Computed values

[LAK] AlIn2GaTe3Se in Immm (remark: doubtful: it includes the strain energy of another functional's geometry): energy of mixing from In3GaTe3Se and Al3GaTe3Se in the Immm structure = 27.35 meV/atom